Task: estimate the DFT (PBE) result for orthorhombic Pb3 Si5 [Pmm2] (-1% [100] uniaxial strain).
Answer: density of states within about 0.2 eV of the Fermi level 0.236 states/eV per atom